Simulation summary

MACE-MPA-0 (machine-learned potential) predicts that TaSiC$_2$ (#186) has a shear modulus (Hill average) of 55.70 GPa, a Young's modulus (Hill average) of 150.0 GPa, an elastic constant C11 of 267.4 GPa, an elastic constant C12 of 115.4 GPa, an elastic constant C13 of 117.6 GPa and an elastic constant C33 of 234.7 GPa.
DFT (LDA) predicts that Tl2Ga2SSe3 (P3m1) (at 1.5 GPa) has a volume of 24.6 Å³/atom.
DFT-PBEsol predicts that Mg$_3$CdZn$_2$Se$_6$ (#156) has a lowest optical phonon at the zone centre (negative if imaginary) of 22.77 cm⁻¹.
DFT-PBEsol predicts that YSc$_3$AlN$_5$ (#107) (remark: without LO-TO splitting) has a highest zone-center phonon frequency of 782 cm-1.
DFT-PBE predicts that TaNbC2 (P-6m2) has a density of states within about 0.2 eV of the Fermi level of 0.396 states/eV per atom and a mean Fermi velocity of 4.396 10⁵ m/s.
rev-vdW-DF2 predicts that CuSnO$_2$ (#99) (under biaxial strain of +0.5% in the (001) plane) has a volume of 16.0 Å³/atom.
DFT-PBE predicts that ZnSiO$_3$ (#12) (uniaxial strain ∥ [010]: +2%) has a lattice constant a of 12.20 Å, a lattice constant b of 2.913 Å, a lattice constant c of 5.829 Å, a density of 4.718 g/cm³, a mean distance to the nearest neighbour of 1.775 Å and a shortest distance from Zn to its first shell of neighbours of 1.926 Å. Measurements on unstrained ZnSiO3 (ilmenite, R-3) find a density of 5.253 g/cm³ (X-ray density, powder X-ray diffraction).
MACE-MPA-0 (machine-learned potential) predicts that ordered Sc$_{1.5}$Al$_{1.5}$YN$_4$ (#8) (remark: without LO-TO splitting) has a highest zone-center phonon frequency of 680 cm-1.
DFT-PBE gives rock-salt AgCl a static dielectric constant of 15.4. In the lab, it shows a static permittivity of 12.3 (rock salt (B1), at 1 MHz).
DFT-PBEsol gives Gd3YNi4Sb4 (P-43m) (at 12 GPa) a net magnetic moment of 1.75 μB/atom.
DFT-PBEsol predicts that ordered Ca$_{0.5}$Sr$_{0.5}$TiO$_3$ (#38) (under biaxial strain of -2% in the (001) plane) has a mean electron effective mass of 0.61 m_e.
DFT-PBEsol gives CsAuO (#63) (remark: without LO-TO splitting) a highest zone-center phonon frequency of 530 cm-1.
DFT-PBEsol predicts that GaMgNaO₃ (No. 15) has a lowest optical phonon at the zone centre (negative if imaginary) of -108.5 cm⁻¹.
rigid-ion Morse (force field) predicts that ordered Sr$_{0.5}$Ca$_{0.5}$O (#187) (uniaxial strain ∥ [1-100]: +1%) has a volume of 15.4 Å³/atom.
PET-MAD-S 1.6 (machine-learned potential) gives Ga$_3$PAs$_2$ (#156) (remark: without LO-TO splitting) a highest zone-center phonon frequency of 348 cm-1.
DFT (r2SCAN) predicts that ScInGa2Al2N6 (Cm) (-0.5% biaxial strain in the (100) plane) has an energy relative to the unstrained cell of 0.655 meV/atom and a mean in-plane stress, positive in tension of -1.550 GPa.
DFT-PBEsol gives La$_2$NiO$_4$ (#139) a formation energy of -2.70 eV/atom.
r²SCAN+D4 gives 2H-AlN (external pressure of 9 GPa) a mean electron effective mass of 0.33 m_e.
rigid-ion Morse (force field) predicts that BaAl$_2$ZrO$_6$ (#121) (remark: without LO-TO splitting) has a highest zone-center phonon frequency of 828 cm-1.
PET-OMat-S (machine-learned potential) predicts that RuNi$_3$Si$_8$ (#12) (remark: without LO-TO splitting) has a highest zone-center phonon frequency of 387 cm-1.
DFT-PBEsol gives Li$_4$NbAg$_3$O$_8$ (#12) a formation energy of -1.32 eV/atom.
DFT-PBEsol gives Ga$_2$AlN$_3$ (#44) (uniaxial strain ∥ [010]: +1%) (remark: without LO-TO splitting) a highest zone-center phonon frequency of 690 cm-1.
DFT-PBEsol predicts that 15R-SiC (R3m) (+2.4% biaxial strain in the (0001) plane, other dimensions held) has a calculated band gap of 1.72 eV. Measurements on unstrained SiC (15R, R3m) find a band gap of 2.9 eV (300 K).
r²SCANh gives ordered WS$_{0.75}$Se$_{1.25}$ (#6) (+2.4% shear, axes [010] and [001]) a calculated smallest direct gap of 1.809 eV.